Calculations on hydrogen incorporated interstitially at the coincidence phase boundary between (111)-oriented Al3Sc and (0001)-oriented ruthenium (area per solute 0.87 nm², surface cell ratio 3:13, relative rotation 16.1°, residual Ru strain 2.7% / 2.7%) with r2SCAN (remark: not checked against measurements; an idealized interface, with no sites tried inside the Ru; the conductor would break within itself first) yield a free-surface segregation energy from an interstitial site in bulk Al3Sc (negative if bound) (solute on the Ru fracture surface) of -1.40 eV.
Calculations on interstitial C at the coincidence interface of Al3Sc(111) with two sheets of graphene (one solute atom per 0.87 nm², matched at 3:16 surface cells, rotated by 30°, graphene strained by 1.8% and 1.8%) with r2SCAN+rVV10 (remark: not checked against measurements; an idealized interface, with no sites tried inside the graphene; may not be fully relaxed) yield a free-surface segregation energy from an interstitial site in bulk Al3Sc (negative if bound) (solute on the Al3Sc fracture surface) of -0.63 eV.
With r2SCAN, we obtain for interstitial C at the coincidence interface of Al3Sc(111) with N-terminated WC-type TaN(0001) (one solute atom per 0.87 nm², matched at 1:4 surface cells, rotated by 0°, TaN strained by -1.6% and -1.6%) (remark: not checked against measurements; an idealized interface, with no sites tried inside the TaN; the conductor would break within itself first; the fracture surfaces are metastable) a free-surface segregation energy from an interstitial site in bulk Al3Sc (negative if bound) (solute on the TaN fracture surface) of -0.06 eV.